{"compound": "rhombohedral CaIrGaAl(11-20) surface", "space_group": "#160", "system": "17.1 Å thick layer", "method": "HSE06", "electronic DOS in a window of about ±0.2 eV centered on the Fermi energy [states/eV per atom]": 0.413}
{"compound": "NbMn8Ru3", "space_group": "P3m1", "system": "neutral Mn vacancy (site 1 of 4), 36-atom cell", "method": "HSEsol", "electronic DOS in a window of about ±0.4 eV centered on the Fermi energy [states/eV per atom]": 0.694}
{"compound": "Gd4Sb3", "space_group": "I-43d", "system": "Sr substituting for Gd, 1 in 16", "method": "PBEsol", "lattice parameter along the a axis [Å]": 9.219, "mean dopant–neighbour distance over the 9 closest atoms [Å]": 3.351, "per-atom volume change ΔV/V_0 [%]": 1.255}
{"compound": "trigonal Ba₆Pt₂Au", "space_group": "#162", "system": "Sr incorporated on the Ba sublattice, 1/18 substitution", "method": "BEEF-vdW", "electronic DOS in a window of about ±0.4 eV centered on the Fermi energy [states/eV per atom]": 0.722}